Simulation summary

Formula  Space group  Theory  Result  observed
Al<sub>3</sub>Ni<sub>4</sub>Ti  R-3m  r²SCAN  ρ<sub>calc</sub> 6.22 g cm⁻³; E<sub>compound</sub> − E<sub>competing</sub> phases 19 meV per atom; crystal binding energy relative to isolated atoms 4.90 eV per atom; electronic density of states at the Fermi level N(E<sub>F</sub>) 0.53 per eV per atom  -
YNi2Ge2  I4/mmm  r²SCAN+U  ρ<sub>calc</sub> 7.35 g cm⁻³; electronic density of states at the Fermi level N(E<sub>F</sub>) 0.53 per eV per atom  -
Hf2WC3  P63/mmc  r²SCAN  ρ<sub>calc</sub> 13.78 g cm⁻³; E<sub>compound</sub> − E<sub>competing</sub> phases 11 meV per atom; crystal binding energy relative to isolated atoms 8.06 eV per atom; electronic density of states at the Fermi level N(E<sub>F</sub>) 0.02 per eV per atom  -
InYS<sub>2</sub>  R-3m  r²SCAN  ρ<sub>calc</sub> 4.32 g cm⁻³; E<sub>compound</sub> − E<sub>competing</sub> phases 58 meV per atom; crystal binding energy relative to isolated atoms 4.73 eV per atom  -
GaTi<sub>4</sub>ZrHfCsSi<sub>9</sub>Te<sub>2</sub>  Pmm2  r²SCAN+rVV10  ρ<sub>calc</sub> 5.68 g cm⁻³; E<sub>compound</sub> − E<sub>competing</sub> phases 64 meV per atom; crystal binding energy relative to isolated atoms 5.13 eV per atom; electronic density of states at the Fermi level N(E<sub>F</sub>) 0.23 per eV per atom  -
LiSbO3  Pnna  r²SCAN  ρ<sub>calc</sub> 5.42 g cm⁻³; E<sub>compound</sub> − E<sub>competing</sub> phases -51 meV per atom; crystal binding energy relative to isolated atoms 4.38 eV per atom  -
Ta<sub>2</sub>Te<sub>2</sub>O<sub>11</sub>  C2/c  r²SCAN  ρ<sub>calc</sub> 7.47 g cm⁻³; E<sub>compound</sub> − E<sub>competing</sub> phases 3 meV per atom; crystal binding energy relative to isolated atoms 5.38 eV per atom  -
PaLiO<sub>3</sub>  R-3c  r²SCAN  ρ<sub>calc</sub> 7.19 g cm⁻³; crystal binding energy relative to isolated atoms 6.66 eV per atom  -
HgSe  P1  r²SCAN+rVV10  ρ<sub>calc</sub> 7.94 g cm⁻³; E<sub>compound</sub> − E<sub>competing</sub> phases 47 meV per atom; crystal binding energy relative to isolated atoms 1.93 eV per atom  HgSe (F-43m): density 8.25 g/cm³ (300 K), cohesive energy 344 kJ/mol, or 1.78 eV per atom (heats of formation)
Al<sub>5</sub>Ga<sub>3</sub>O<sub>12</sub>  Cm  r²SCAN  ρ<sub>calc</sub> 4.58 g cm⁻³; E<sub>compound</sub> − E<sub>competing</sub> phases 9 meV per atom; crystal binding energy relative to isolated atoms 5.87 eV per atom  -
Ru2FeSn  Fm-3m  r²SCAN  ρ<sub>calc</sub> 10.58 g cm⁻³; E<sub>compound</sub> − E<sub>competing</sub> phases -41 meV per atom; crystal binding energy relative to isolated atoms 5.23 eV per atom; electronic density of states at the Fermi level N(E<sub>F</sub>) 0.47 per eV per atom  -
Hf<sub>3</sub>Sc<sub>2</sub>GeSe<sub>10</sub>  P-1  r²SCAN  ρ<sub>calc</sub> 5.94 g cm⁻³; E<sub>compound</sub> − E<sub>competing</sub> phases 38 meV per atom; crystal binding energy relative to isolated atoms 5.00 eV per atom  -